PET-MAD-S 1.6 (machine-learned potential) gives ScGaAlN3 (P3m1) a formation energy of -1.26 eV/atom.